DFT results

[r2SCAN+rVV10] thallium tetrachloroaurate in P4/mcc: mass density = 5.35 g cm⁻³, E_compound − E_competing phases = 68 meV/atom, cohesive energy of the solid = 2.63 eV/atom
[DFT-PBEsol] Rh2H in P-4m2: mass density = 11.21 g cm⁻³, DOS at E_F = 1.42 per eV per atom
[DFT (r2SCAN)] Cs2 O2 Zn1 in I4/mmm: mass density = 4.50 g cm⁻³, E_compound − E_competing phases = 31 meV/atom, cohesive energy of the solid = 3.11 eV/atom
[r2SCAN+rVV10] P2O3S2 in I213: mass density = 2.29 g cm⁻³, cohesive energy of the solid = 4.44 eV/atom